DFT results

bowieite (rhodium(III) sulfide), (001) surface, half a plane of S termination above S and Rh, from the bulk band edges
functional: DFT-HSE06
valence band maximum below the vacuum level: 6.3 eV

BaPr2MnS5 in I4/mcm, No. 140, (102) surface, Pr termination above S, from the bulk band edges
functional: DFT-r2SCAN
remark: 4f levels left out
valence band maximum below the vacuum level: 4.9 eV

Na2Te in Fm-3m, (110) surface, ending in Na2Te over Na2Te, from the bulk band edges
functional: DFT-HSE06
valence band maximum below the vacuum level: 5.2 eV

La5Gd3O12 in P1, (010) surface, ending in GdO2 over La2O, from the bulk band edges
functional: DFT-r2SCAN
valence band maximum below the vacuum level: 4.4 eV